Calculated properties

## SbSe2 (C2/m)
a photodiode's simulation (drift-diffusion, with HSE06's gap and carriers and r2SCAN+rVV10's spectrum) results
PD bandwidth: 5.23 GHz
bandwidth × quantum efficiency: 3.49 GHz
saturation photocurrent density: 3220.6 A/cm²
quantum efficiency η at λ = 980 nm: 67 %

## tetragonal Sc2Hf4C7 (I4/mmm)
DFT (r2SCAN) results
shear modulus of elasticity: 121 GPa
elastic modulus: 302 GPa

## LiAlAs2 (P-421m)
r2SCANh results
computed electronic band gap: 1.84 eV

## Hf5ZrN4 (C2/m)
DFT (r2SCAN) results
bulk modulus B_0: 212 GPa